Within PET-OMat-S (machine-learned potential), BaCeO<sub>2</sub>F<sub>2</sub> [R3m, no. 160] (-1% isotropic strain within the (10-10) plane) is found to have an energy relative to the unstrained cell of 0.904 meV/atom and a mean in-plane stress, positive in tension of -0.852 GPa. Within MACE-MPA-0 (machine-learned potential), Ga<sub>2</sub>AlN<sub>3</sub> [P3m1, no. 156] (-0.5% isotropic strain within the (0001) plane) is found to have an energy relative to the unstrained cell of 0.717 meV/atom and a mean in-plane stress, positive in tension of -2.040 GPa. TaNbVN<sub>3</sub> [P-6, no. 174] (-1.5% isotropic strain within the (0001) plane) was studied in GGA-PBE, where its energy relative to the unstrained cell equals 10.23 meV/atom and its mean in-plane stress, positive in tension equals -9.829 GPa. Within GGA-PBE, NbWAl<sub>10</sub> [P312, no. 149] (-1.5% isotropic strain within the (0001) plane) is found to have an energy relative to the unstrained cell of 5.948 meV/atom and a mean in-plane stress, positive in tension of -4.099 GPa. SiGe<sub>2</sub>N<sub>4</sub> [P2<sub>1</sub>/m, no. 11] (+1.5% shear, axes [001] and [010]) was studied in PET-MAD-S 1.6 (machine-learned potential), where its energy relative to the unstrained cell equals 0.676 meV/atom and its shear stress equals 1.246 GPa. Within GGA-PBEsol, InAlP2 [P3m1] (-2% biaxial strain in the (11-20) plane) is found to have an energy relative to the unstrained cell of 8.310 meV/atom and a mean in-plane stress, positive in tension of -2.890 GPa. ScCl<sub>3</sub> [R-3, no. 148] (+4.5% isotropic strain within the (0001) plane) was studied in PET-OMat-S+D3(BJ) (machine-learned potential), where its energy relative to the unstrained cell equals 17.96 meV/atom and its mean in-plane stress, positive in tension equals 2.325 GPa. Within PET-OMAD-S+D3(BJ) (machine-learned potential), AlCl3 [C2/m, No. 12] (under uniaxial strain of -0.5% in the [010] direction) is found to have an energy relative to the unstrained cell of 0.128 meV/atom and a uniaxial stress, positive in tension of -0.376 GPa. Within GGA-PBE, TiNbGeSi<sub>3</sub> [C2, no. 5] (-1% [100] uniaxial strain) (remark: doubtful: it includes the strain energy of another functional's geometry) is found to have an energy relative to the unstrained cell of 4.618 meV/atom. Janus SnSSe [P3m1, no. 156] (-0.5% isotropic strain within the (0001) plane) was studied in PBE+D3(BJ), where its energy relative to the unstrained cell equals 0.518 meV/atom and its mean in-plane stress, positive in tension equals -0.664 GPa. LaO8ScTa2 [Cm] (under uniaxial strain of +1.5% in the [001] direction, other dimensions fixed) was studied in SevenNet-0 (machine-learned potential), where its energy relative to the unstrained cell equals 1.468 meV/atom and its uniaxial stress, positive in tension equals 2.238 GPa. Within SevenNet-0 (machine-learned potential), SbFeO<sub>2</sub>F<sub>2</sub> [C2/c, no. 15] (+2% isotropic strain within the (100) plane) is found to have an energy relative to the unstrained cell of 3.702 meV/atom and a mean in-plane stress, positive in tension of 2.074 GPa. A 2D slab of BiSBr (strained +1.5% along both in-plane axes) was studied in PET-OMat-S (machine-learned potential), where its energy relative to the unstrained cell equals 3.001 meV/atom and its mean in-plane stress, positive in tension equals 0.817 N/m. Within MACE-MPA-0 (machine-learned potential), VO2(B) [C2/m] (-3% uniaxial strain along [100]) is found to have an energy relative to the unstrained cell of 5.275 meV/atom and a uniaxial stress, positive in tension of -4.668 GPa. Within LDA, MoZrSe<sub>4</sub> [P-6m2, no. 187] (+1% isotropic strain within the (0001) plane) is found to have an energy relative to the unstrained cell of 2.606 meV/atom and a mean in-plane stress, positive in tension of 1.841 GPa. Within bond-order (force field), Cd4Te3Se [P-43m] (+0.5% biaxial strain in the (111) plane) is found to have an energy relative to the unstrained cell of 0.378 meV/atom and a mean in-plane stress, positive in tension of 0.370 GPa. Within Stillinger-Weber (force field), a 2D slab of WSeS (uniaxial strain of +2.25% parallel to the shortest primitive vector, no Poisson relaxation) is found to have an energy relative to the unstrained cell of 5.808 meV/atom and a uniaxial stress, positive in tension of 2.739 N/m. Within rigid-ion Morse (force field), ordered Mg<sub>0.25</sub>Zn<sub>0.75</sub>O [P3m1, no. 156] (-3% [0001] uniaxial strain) is found to have an energy relative to the unstrained cell of 2.217 meV/atom and a uniaxial stress, positive in tension of -1.729 GPa. Within WC, Ba2ZnWO6 [Fm-3m] (-2.4% uniaxial strain along [110]) is found to have an energy relative to the unstrained cell of 4.867 meV/atom and a uniaxial stress, positive in tension of -4.861 GPa. ordered In<sub>0.75</sub>Al<sub>0.25</sub>N [Pc, no. 7] (-1% isotropic strain within the (001) plane) was studied in GGA-PBEsol, where its energy relative to the unstrained cell equals 2.524 meV/atom and its mean in-plane stress, positive in tension equals -2.675 GPa. Within PET-OMAD-S (machine-learned potential), tetragonal WSi<sub>2</sub> [I4/mmm, no. 139] (-2.4% [110] uniaxial strain) is found to have an energy relative to the unstrained cell of 10.64 meV/atom and a uniaxial stress, positive in tension of -10.84 GPa. hexagonal MnNiGe [P6<sub>3</sub>/mmc, no. 194] (-3% [1-100] uniaxial strain) was studied in MACE-MPA-0 (machine-learned potential), where its energy relative to the unstrained cell equals 7.564 meV/atom and its uniaxial stress, positive in tension equals -6.427 GPa. Within GGA-PBE, Cu<sub>3</sub>AgBr<sub>4</sub> [P-43m, no. 215] (under biaxial strain of +2% in the (001) plane, other dimensions fixed) is found to have an energy relative to the unstrained cell of 4.636 meV/atom and a mean in-plane stress, positive in tension of 1.449 GPa. BaSrHf2O6 [P4/mmm, No. 123] (under uniaxial strain of +1% in the [110] direction) was studied in PET-OMat-S (machine-learned potential) (remark: doubtful: the cells may differ in a second way, such as a distortion that only some of them made, so their differences needn't come from the stated change), where its energy relative to the unstrained cell equals 0.563 meV/atom and its uniaxial stress, positive in tension equals 2.563 GPa. Within GGA-PBEsol, CdB2HfO6 [R-3] (+0.8% biaxial strain in the (0001) plane) is found to have an energy relative to the unstrained cell of 1.112 meV/atom and a mean in-plane stress, positive in tension of 2.245 GPa. Within Tersoff (force field), ordered Si<sub>0.5</sub>Ge<sub>0.5</sub> [P3m1, no. 156] (under biaxial strain of +1.6% in the (0001) plane, other dimensions fixed) is found to have an energy relative to the unstrained cell of 7.177 meV/atom and a mean in-plane stress, positive in tension of 3.263 GPa. ordered Ta<sub>0.25</sub>Nb<sub>0.75</sub>N [Pmm2, no. 25] (-3% isotropic strain within the (001) plane) was studied in PET-OMAD-S (machine-learned potential), where its energy relative to the unstrained cell equals 33.88 meV/atom and its mean in-plane stress, positive in tension equals -17.88 GPa. Fe<sub>5</sub>Ni<sub>3</sub> [C2, no. 5] ([010] axis strained by -4.5%, remaining dimensions unchanged) was studied in GGA-PBEsol (remark: doubtful), where its energy relative to the unstrained cell equals 23.02 meV/atom. Within MEAM (force field), MnFeCo<sub>2</sub>Ni<sub>4</sub> [Pmm2, no. 25] (+1% [100] uniaxial strain) is found to have an energy relative to the unstrained cell of 0.496 meV/atom and a uniaxial stress, positive in tension of 1.423 GPa. Within CHGNet 0.3.0 (machine-learned potential), violarite (FeNi<sub>2</sub>S<sub>4</sub>) (-1.5% isotropic strain within the (111) plane) is found to have an energy relative to the unstrained cell of 2.113 meV/atom and a mean in-plane stress, positive in tension of -1.480 GPa. ordered Hf<sub>0.5</sub>Ti<sub>0.5</sub>Si [P2<sub>1</sub>/m, no. 11] (+2.4% isotropic strain within the (001) plane) was studied in PET-OMat-S (machine-learned potential), where its energy relative to the unstrained cell equals 14.92 meV/atom and its mean in-plane stress, positive in tension equals 5.953 GPa. Within rigid-ion Morse (force field), ZnAl2O4 spinel [Fd-3m] (+1.5% biaxial strain in the (001) plane) is found to have an energy relative to the unstrained cell of 2.853 meV/atom and a mean in-plane stress, positive in tension of 3.217 GPa.